[r2SCAN+rVV10] porous carbon-doped oxide (SiCOH) with a methyl-to-silicon ratio of 2:3 (Si₂₇C₁₈O₄₅H₅₄ supercell), reaction Si-O + H2S → Si-SH + H-O of one molecule with one Si-O bond, at one 1.63 Å bond picked for a low transition state, with the attacked Si bonded to 3 O and 1 C, and the leaving O to 2 Si at an angle of 144° to the bond, before the molecule comes (remark: the glass is a bond-switching model): partial charge of the attacked silicon from Bader analysis = 3.16 e, AIM charge on the departing oxygen atom = -1.65 e
[PBEsol on r2SCAN geometries] V₂N (P3̄1m), Ti substitutional on vanadium (remark: not checked against measurements): dissolution energy of Ti with elemental bulk Ti and V as reference states = -0.54 eV
[DFT-r2SCAN] amorphous indium gallium zinc oxide with an atomic ratio of In:Ga:Zn = 2:1:3, O atom (bonded to 1 In and 3 Zn; 3.81 Å from the defect) at an O vacancy holding one H (charge +1; as H on metal; the missing O was bonded to 2 In and 2 Zn; nearest metals Zn at 1.8 Å, In at 2.0 Å, In at 2.5 Å, Zn at 2.7 Å and In at 3.5 Å) (remark: such values missed their lab check; a learned potential made the glass): nuclear quadrupole coupling constant C_Q of ¹⁷O = 2.97 MHz, electric field gradient asymmetry parameter = 0.54
[r2SCAN+rVV10] GaN(10-10), with one NH2 on each top Ga and one H on each top N, band of the symmetric Si-C stretch of CH3 bonded to Si (one mode per cell) at the reacting site after the step N-H* + SiMe3(NMe2) → N-SiMe3* + HNMe2, 1.0 nm² cell (remark: the product may have lower forms): mean bond distance of the stretching bonds = 1.877 angstrom, Cartesian interatomic force constant along the bond = 14.1 eV/Å²